Crystal	Symmetry	Functional	ε′(633 nm)	ε2 at 633 nm
La3 Ni8 Sc1	R3m	r2SCAN	-0.69	27
Sb2 Y1	C2/m	r2SCAN+rVV10	2.8	12
YMg2Ag3	P4/mmm	r2SCAN	-9.9	9.9
C1 Ca2 Co1 Zn1	P4/mmm	r2SCAN	1.7	16
Ni1 Sn4	P4/mmm	r2SCAN	-20	24
Ag2 Ca1 Mg4	Cmmm	r2SCAN	-17	8.2
Au1 Sn4 Sr1	Cmcm	r2SCAN	-6.7	27
Ir1 La1 Sn3	Pmn2_1	r2SCAN	6.5	21
Al1 Au1 Y2	Amm2	r2SCAN	-5.7	14
Al3 Ta1 Ti2	Cmmm	r2SCAN	-0.76	17
CrFe2Ir	I-4m2	r2SCAN	5.1	36
Ga4 Ir2 La1 Rh1	R-3m	r2SCAN	0.57	16
La2Cu7In3	P2/m	r2SCAN	-5.4	14
Ir1 S6 Ta2	C2/m	r2SCAN+rVV10	9.5	5.7
Y2Pt2Zn15	R-3m	r2SCAN	-9.6	16
MnFeSi4	P4/mmm	r2SCAN	18	13